Calculated properties

At the DD-r2SCAN level, a defect pair of substitutional carbon on the oxygen site and a fluorine interstitial defect in alpha-quartz SiO2 (energetically preferred configuration in each charge state) (remark: not checked against measurements) shows a (-1/0) level relative to the valence band maximum of 7.49 eV, a pressure coefficient of ε(0/-1) − EV of 9 meV/GPa and a d[EC − ε(0/-1)]/dP of 120 meV/GPa.